Computed values

crystal & space group & case & functional & result \\
\hline
pyrochlore Dy$_2$Ti$_2$O$_7$ & - & - & Boltzmann equation in r2SCAN & mean width of the phonons, as a share of their frequency, in r2SCAN at 300 K 20.3 % \\
Fe$_2$Al$_4$O$_9$ & P$\bar{3}$c1 & temperature: 300 & Boltzmann equation in r2SCAN & mean width of the phonons, as a share of their frequency, in r2SCAN at 300 K 1.3 %; share of the lattice thermal conductivity that is tunnelling between modes in r2SCAN at 300 K 5.96 % \\
Ca3ZnO4 & Cm & - & Boltzmann equation in r2SCAN & mean width of the phonons, as a share of their frequency, in r2SCAN at 300 K 9.0 % \\
Hg$_3$SeS$_2$ & Cc & - & Boltzmann equation in r2SCAN & mean width of the phonons, as a share of their frequency, in r2SCAN at 300 K 12.3 % \\
rutile (TiO$_2$) & - & - & Boltzmann equation in r2SCAN & mean width of the phonons, as a share of their frequency, in r2SCAN at 300 K 19.4 % \\
SrO$_2$ & I4/mmm & - & Boltzmann equation in r2SCAN & mean width of the phonons, as a share of their frequency, in r2SCAN at 300 K 56.9 % \\
Ba$_2$In$_2$O$_5$ & Pbca & - & Boltzmann equation in r2SCAN & mean width of the phonons, as a share of their frequency, in r2SCAN at 300 K 8.7 % \\
Lu$_2$TeO$_6$ & P4$_2$/mnm & - & Boltzmann equation in r2SCAN & mean width of the phonons, as a share of their frequency, in r2SCAN at 300 K 1.3 %; mean lattice thermal conductivity at 300 K by the Boltzmann equation in r2SCAN 14.07 W/(m K) \\